DFT results

Crystal	Space group	System	Theory	Result	experiment
Co3Ni3Cd2C2	P4mm	(110) biaxial strain, ε = +1.5%	PET-OMat-S (machine-learned potential)	strain energy per atom 4.556 meV atom⁻¹; average in-plane normal stress (+ tensile, − compressive) 4.226 GPa	-
Cs2Li2TeSe3	P3m1	at 0.5 GPa	GW (G₀W₀@PBEsol)	computed band-gap energy 2.05 eV	-
TiSnO4	P6_3mc	-	GGA-PBEsol	atomic volume 26.6 Å^3/atom	-
Au	-	-	vdW-DF2	density of electronic states g(E) within roughly 0.2 eV on either side of the Fermi level 0.301 states/eV per atom; average Fermi velocity 13.52 10⁵ m/s; isotropic shear modulus μ (Hill approximation) 16.58 GPa; Young's modulus E in the Hill approximation 47.28 GPa; stiffness matrix element C11 117.2 GPa; stiffness matrix element C12 99.86 GPa	shear modulus 28.5 GPa (polycrystal, hard-drawn), Young's modulus 79 GPa (annealed), C11 192.9 GPa (single crystal), C12 157 GPa (fcc)
cristobalite-like GeSe2	I-42d	-	GGA-PBEsol	computed direct band gap 1.609 eV	GeSe2 (P21/c): band gap 2.5 eV (crystalline)
NaMnWO4	P4_122	-	r²SCAN	net spin moment 0.57 μB/atom	-
HfCoCuAl	Pmm2	-	r²SCAN	enthalpy of formation -0.10 eV per atom	-
Ca2Cl3Br	P-6m2	-	GGA-PBEsol	atomic volume 34.3 Å^3/atom	-
YScN2	P4/mmm	uniaxial strain ε = -3% along [100]	GGA-PBEsol	strain energy per atom 12.95 meV atom⁻¹; σ_uniaxial (tensile > 0) -10.65 GPa	-
Ge4P2BrI	Cm	-	PET-MAD-S 1.6 (machine-learned potential)	atomic volume 23.6 Å^3/atom	-
ZrGe3O8	C222	-	rSCAN	computed direct band gap 2.792 eV	-
ScGa2AlN4	Pm	-	mBJ	CBM effective mass 0.29 m_0	-
InS	-	two-dimensional structure	r²SCAN	VBM depth below vacuum 6.68 eV	-
CuAu-ordered Al0.5Ga0.5N	P-4m2	-	SevenNet-l3i5 (machine-learned potential)	atomic volume 11.2 Å^3/atom	-
NiSi2	Fm-3m	-3% uniaxial strain along [001], other dimensions held	revPBE	frequency of the lowest Γ-point optical mode (negative values denote imaginary frequencies) 305.8 cm-1	-
BaTaAsO2	P4/mmm	-	SevenNet-l3i5 (machine-learned potential)	isotropic shear modulus μ (Hill approximation) 66.07 GPa; Young's modulus E in the Hill approximation 170.0 GPa; stiffness matrix element C11 268.9 GPa; stiffness matrix element C12 142.7 GPa; stiffness matrix element C13 35.99 GPa; stiffness matrix element C33 247.4 GPa	-